Simulation summary

Task: estimate the DFT (PBEsol) result for La2NiSn (Pnma) (remark: without LO-TO splitting).
Answer: highest phonon wavenumber at q = 0 (without LO–TO splitting) 160 cm⁻¹

Q: What does DFT (PBEsol) give for Sc5SbTe4 (Immm) (remark: without LO-TO splitting)?
A: The highest phonon wavenumber at q = 0 (without LO–TO splitting) is 224 cm⁻¹.

Task: estimate the EAM (force field) result for Ti4Mo3 (C2/m) (remark: without LO-TO splitting).
Answer: highest phonon wavenumber at q = 0 (without LO–TO splitting) 311 cm⁻¹

Q: What does MACE-MPA-0+D3(BJ) (machine-learned potential) give for AgCd2AlTe4 (I-42m) (remark: without LO-TO splitting)?
A: The highest phonon wavenumber at q = 0 (without LO–TO splitting) is 287 cm⁻¹.

Task: estimate the PET-OMat-S (machine-learned potential) result for MnFe2Co4Pt2 (P3m1) (remark: without LO-TO splitting).
Answer: highest phonon wavenumber at q = 0 (without LO–TO splitting) 266 cm⁻¹

Q: What does DFT (PBEsol) give for Fe7Sn7F34 (C2/m) (remark: not the ground state; without LO-TO splitting)?
A: The highest phonon wavenumber at q = 0 (without LO–TO splitting) is 513 cm⁻¹.

Task: estimate the MACE-MPA-0 (machine-learned potential) result for Sn3C2Si3 (P3m1) (remark: without LO-TO splitting).
Answer: highest phonon wavenumber at q = 0 (without LO–TO splitting) 662 cm⁻¹

Q: What does MACE-MPA-0+D3(BJ) (machine-learned potential) give for C8H5NiS5 (P2_1) (pressure: 6 GPa) (remark: doubtful: it relaxed to a cell whose proportions differ from the given one's by over 8%; without LO-TO splitting)?
A: The highest phonon wavenumber at q = 0 (without LO–TO splitting) is 3192 cm⁻¹.

Task: estimate the PET-OMat-S (machine-learned potential) result for Mn6PdPt3Ni4 (P1) (remark: not the ground state; without LO-TO splitting).
Answer: highest phonon wavenumber at q = 0 (without LO–TO splitting) 266 cm⁻¹

Q: What does MACE-MPA-0 (machine-learned potential) give for Pb3Se4 (Pbam) (remark: without LO-TO splitting)?
A: The highest phonon wavenumber at q = 0 (without LO–TO splitting) is 149 cm⁻¹.

Q: What does PET-OMAD-S (machine-learned potential) give for BaIn6Pb2 (P4/mmm) (remark: doubtful: it relaxed to a cell whose proportions differ from the given one's by over 8%; without LO-TO splitting)?
A: The highest phonon wavenumber at q = 0 (without LO–TO splitting) is 111 cm⁻¹.

Q: What does PET-MAD-S 1.6 (machine-learned potential) give for Nb4Ag3 (P6/mmm) (remark: without LO-TO splitting)?
A: The highest phonon wavenumber at q = 0 (without LO–TO splitting) is 296 cm⁻¹.

Task: estimate the DFT (PBEsol) result for ZnHgSSe (P3m1) (-4.5% biaxial strain in (10-10), no Poisson relaxation) (remark: without LO-TO splitting).
Answer: highest phonon wavenumber at q = 0 (without LO–TO splitting) 343 cm⁻¹

Q: What does HSE06 hybrid DFT give for MgZnLa2Al2 (Immm) (remark: without LO-TO splitting)?
A: The highest phonon wavenumber at q = 0 (without LO–TO splitting) is 303 cm⁻¹.

Task: estimate the HSE06+D3(BJ) result for C10F8 (P21/c) (at 1 GPa) (remark: without LO-TO splitting).
Answer: highest phonon wavenumber at q = 0 (without LO–TO splitting) 1732 cm⁻¹

Task: estimate the HSE06 hybrid DFT result for titanium orthosilicate (F-43m) (remark: without LO-TO splitting).
Answer: highest phonon wavenumber at q = 0 (without LO–TO splitting) 1110 cm⁻¹

Q: What does PET-OMAD-S (machine-learned potential) give for cooperite (platinum monosulfide) (+1.5% biaxial strain in (001), no Poisson relaxation) (remark: without LO-TO splitting)?
A: The highest phonon wavenumber at q = 0 (without LO–TO splitting) is 443 cm⁻¹.

Task: estimate the PET-OMat-S (machine-learned potential) result for In4GaP5 (I-4) (remark: without LO-TO splitting).
Answer: highest phonon wavenumber at q = 0 (without LO–TO splitting) 338 cm⁻¹

Q: What does MACE-MPA-0 (machine-learned potential) give for Ge2SnO4 (C2/m) (remark: without LO-TO splitting)?
A: The highest phonon wavenumber at q = 0 (without LO–TO splitting) is 659 cm⁻¹.

Q: What does SevenNet-0 (machine-learned potential) give for Y4Ge2SeS (R3m) (remark: without LO-TO splitting)?
A: The highest phonon wavenumber at q = 0 (without LO–TO splitting) is 219 cm⁻¹.

Q: What does r²SCAN+D3(BJ) give for C20H10N2 (P-1) (pressure: 3 GPa) (remark: without LO-TO splitting)?
A: The highest phonon wavenumber at q = 0 (without LO–TO splitting) is 3256 cm⁻¹.

Task: estimate the MACE-MPA-0 (machine-learned potential) result for Ti10Mn8FeCu (I4/mmm) (remark: without LO-TO splitting).
Answer: highest phonon wavenumber at q = 0 (without LO–TO splitting) 277 cm⁻¹

Q: What does PET-OMat-S (machine-learned potential) give for BaCo2Ga2 (I4/mmm) (remark: without LO-TO splitting)?
A: The highest phonon wavenumber at q = 0 (without LO–TO splitting) is 279 cm⁻¹.

Task: estimate the r2SCAN meta-GGA result for In2Pd6B (Fm-3m) (remark: without LO-TO splitting).
Answer: highest phonon wavenumber at q = 0 (without LO–TO splitting) 548 cm⁻¹